At the HSE12s level, a silicon-for-germanium substitution in Mg₆SrGe₂ (P4/mmm) (1 in 8) shows a DOS within ~0.4 eV of EF of 0.294 states/eV per atom. At the HISS level, GdFeC2 (Amm2) shows a net magnetic moment μ of 2.27 μ_B/atom.